Formula  Space group  Case  Method  Work function φ [eV]
La2GaTe (lanthanum gallium telluride)  No. 63  (001) face, 4.4-Å-thick slab  r²SCAN  2.5